r²SCAN+rVV10 run on As2Eu4O (I4/mmm, No. 139) finished: perceptual lightness L* = 58, CIELAB a* (+ red, − green) = 0.00, CIELAB b* (+ yellow, − blue) = -7, C* value in CIELAB color space = 7